r2SCAN gives monoclinic Ag2HfO3 (C2/m) a net magnetic moment of 0.00 μB/atom.